First-principles data

DFT (r2SCAN) gives BaAg2S2 [P-3m1] (remark: doubtful: it includes the strain energy of another functional's geometry) a formation energy per atom of -1.03 eV per atom.
DFT-PBEsol gives Zr$_{3}$CN$_{2}$ [P6$_{3}$22, No. 182] a formation energy per atom of -1.51 eV per atom.
LAK predicts that MoW$_{2}$Si$_{5}$Ge [C2, No. 5] (remark: doubtful: it includes the strain energy of another functional's geometry) has a formation energy per atom of -0.11 eV per atom.
DFT-PBEsol gives La3TiAl2O9 [P-3m1] (remark: doubtful: it includes the strain energy of another functional's geometry) a formation energy per atom of -3.28 eV per atom.
Experiment gives TiS (NiAs type, P63/mmc) a formation enthalpy of -271.96 kJ/mol (298 K). DFT-PBE gives TiS [P-6m2] a formation energy per atom of -1.48 eV per atom.
DFT-PBE gives Al$_{2}$In$_{3}$P$_{3}$As$_{2}$ [Cm, No. 8] a formation energy per atom of -0.35 eV per atom.
DFT-PBEsol gives Pb4SnSeTe4 [R3m] a formation energy per atom of -0.38 eV per atom.
PET-MAD-S 1.6 (machine-learned potential) predicts that InGaTe5 [I-4] has a formation energy per atom of -0.32 eV per atom.
PET-OMAD-S (machine-learned potential) gives GaSc$_{5}$N$_{6}$ [C2/m, No. 12] a formation energy per atom of -1.76 eV per atom.
PBE+D3(BJ) predicts that a freestanding sheet of Ga$_{2}$TeSe [P$\bar{3}$m1, No. 164] (1 ML) has a formation energy per atom of -0.34 eV per atom.
PET-OMAD-S (machine-learned potential) gives Cu$_{3}$AgPt$_{2}$ [Amm2, No. 38] a formation energy per atom of -0.04 eV per atom.
PET-OMAD-S (machine-learned potential) predicts that Al$_{2}$W$_{3}$Ta$_{3}$ [R32, No. 155] has a formation energy per atom of -0.10 eV per atom.
PBE+D3(BJ) predicts that BiSbSe$_{3}$ [R3m, No. 160] has a formation energy per atom of -0.33 eV per atom.
SevenNet-l3i5 (machine-learned potential) gives tribarium silicate [I4/mcm, No. 140] a formation energy per atom of -2.87 eV per atom.
PET-OMAD-S (machine-learned potential) gives WSiGe [Cmmm, No. 65] a formation energy per atom of -0.21 eV per atom.
DFT-PBE gives InZrHf$_{6}$N$_{8}$ [Fm$\bar{3}$m, No. 225] (remark: doubtful: it includes the strain energy of another functional's geometry) a formation energy per atom of -1.48 eV per atom.
DFT-PBEsol predicts that gallium bismuthide [P4/nmm, No. 129] (remark: doubtful: it includes the strain energy of another functional's geometry) has a formation energy per atom of 0.05 eV per atom.
vdW-DF predicts that a freestanding sheet of BiSbTe$_{3}$ [R3m, No. 160] (1 ML) (remark: doubtful: it includes the strain energy of another functional's geometry) has a formation energy per atom of -0.08 eV per atom.
DFT-PBE predicts that scandium aluminate [Cm, No. 8] (remark: doubtful: it includes the strain energy of another functional's geometry) has a formation energy per atom of -3.15 eV per atom.
DFT-PBE predicts that Co$_{6}$TiGe$_{6}$ [P6/mmm, No. 191] has a formation energy per atom of -0.19 eV per atom.
Experiment gives NiTe (NiAs type, P63/mmc) a formation enthalpy of -8.52 kcal/mol (298 K). PET-OMat-S (machine-learned potential) gives nickel(II) telluride [R$\bar{3}$m, No. 166] (remark: doubtful: it includes the strain energy of another functional's geometry) a formation energy per atom of -0.17 eV per atom.
DFT-PBEsol predicts that In4ScAlAs5N [P3m1] has a formation energy per atom of -0.24 eV per atom.
In the lab, InI (Cmcm) shows a formation enthalpy of -116.3 kJ/mol (298 K). DFT-PBEsol gives indium(I) iodide [Cmcm, No. 63] a formation energy per atom of -0.59 eV per atom.
DFT-PBEsol predicts that Y3SeS2 [Immm] has a formation energy per atom of -2.04 eV per atom.